Calculated properties

HSE06 run on V2ZnN in R-3m, (11-20) surface, 7.1 Å film finished: N(E) within ~0.2 eV of EF = 0.335 states/eV per atom
PBEsol run on AuAsS4 in P-1, neutral S vacancy (site 2 of 4), 36-atom cell, from the pure elements (remark: doubtful: it includes the strain energy of another functional's geometry) finished: energy of formation = 0.86 eV
HSE06 run on monoclinic CaCoS₂O₈ in C2/m, V_O⁰ defect (site 1 of 3), 36 atoms per supercell finished: calculated widest DOS gap near the Fermi level EF = 4.488 eV, calculated E_gap (HOMO-LUMO) = 4.488 eV, net spin magnetic moment per cell = 9 Bohr magnetons, maximum local spin moment = 2.709 Bohr magnetons
r2SCAN run on CaAu2AgAl2 in P-3m1, (10-10) surface, 7.7 Å film finished: E_vac − EF = 4.21 eV
HSE06 run on tetragonal Mg₅Sc₄(1 0 1) surface in I4/mmm, 8.4 Å thin film finished: E_vac − EF = 3.37 eV
r2SCAN run on rhombohedral ordered RbMo₀.₅W₀.₅Cl₆ in R-3m (remark: doubtful: the cells may be in different spin or electronic states, so their differences needn't come from the stated change) finished: ΔH_mix relative to RbWCl₆ (R-3m) and RbMoCl₆ (R-3m) = -21.00 meV/atom
LDA run on monoclinic Hf₆CN₅ in P2/m, V_N⁰ defect (site 1 of 3), 24-atom cell, μi = μi(pure element) (remark: doubtful: it includes the strain energy of another functional's geometry) finished: energy of formation = 4.26 eV
rev-vdW-DF2 run on rhombohedral LuH₂Br in R-3m, nanosheet, 1L finished: VBM depth below vacuum = 4.84 eV
r2SCAN+rVV10 run on full-Heusler FeCo₂Ga finished: N(E) within ~0.4 eV of EF = 0.447 states/eV per atom, spin polarization near EF = -18.61 %, maximum local spin moment = 2.954 Bohr magnetons
HSE06 run on Rh₂CoSe₆, slab cut parallel to the (100) plane, ~9 Å thick, indexed on the ordered crystal's axes (remark: doubtful: the average over energy may be far from the value at the Fermi level itself, and can even change the other way) finished: N(E) within ~0.2 eV of EF = 0.559 states/eV per atom
HSE06 run on monoclinic TlCuBiCl₆(1 0 0) surface in C2, 10.4 Å thin film finished: maximum local spin moment = 0.677 Bohr magnetons
PBEsol run on tetragonal LaScPt₂Zn in I-4m2 finished: heat of formation = -0.95 eV per atom
HSE06 run on orthorhombic ordered K₀.₅Li₀.₅Br in Cmcm, V_Li⁰ defect, 32 atoms per supercell finished: calculated widest DOS gap near the Fermi level EF = 5.170 eV, net spin magnetic moment per cell = 1 Bohr magnetons, maximum local spin moment = 0.181 Bohr magnetons
r2SCAN+SOC run on tetragonal TiTa(1 0 0) surface in P4/nmm, 11.4 Å thin film finished: N(E) within ~0.2 eV of EF = 1.490 states/eV per atom
r2SCAN run on D03 Cu₃Al, Ir_Al defect, substitution level 1/8 finished: substitutional energy = 1.29 eV
r2SCAN run on Hf4GeSi in P4/mcc, Ti substituting for Hf, 1 in 16 finished: a-axis length = 6.557 Å, lattice constant c = 5.216 Å, doped-site bond distance d_avg, averaged over the 15 nearest neighbours = 3.161 Å, change in average atomic volume = -0.908 %